First-principles data

PBEsol predicts that the NiAs-type magnesium telluride(11-20) surface (P6_3/mmc, hexagonal) (10.5 Å film) has an ionization energy of 5.34 eV. r2SCAN+rVV10 gives the (001) face of rhodium tantalum oxide (RhTaO4) (P2/c, monoclinic) (10.2 Å film) an ionization energy of 6.07 eV. PBEsol gives nitrogen incorporated on the oxygen sublattice (1-fold site) in a sheet of copper(II) sulfate (1 in 16) (remark: not the ground state; doubtful) an ionization energy of 7.31 eV. SCAN+rVV10 gives the (010) surface of CdHgZnSe3 (Cm) (10.5 Å film) an ionization energy of 5.75 eV. r2SCAN gives the silver zinc phosphate(100) surface (I-4, tetragonal) (7.7 Å film) an ionization energy of 7.12 eV. r2SCAN predicts that the (100) surface of Sr3AsBi (Pmmn) (7.2 Å film) has an ionization energy of 3.79 eV. r2SCAN gives the (100) surface of PbSnO3 (C2/m) (12.6 Å film) an ionization energy of 6.81 eV. SCAN predicts that an atomically thin sheet of platinum disulfide (R-3m, rhombohedral) (2 layers) has an ionization energy of 6.25 eV.